Computed values

DFT (PBEsol) run on tetragonal Sr2TiNbO6 (P4/mmm, #123) finished: atomic volume = 12.4 Å^3/atom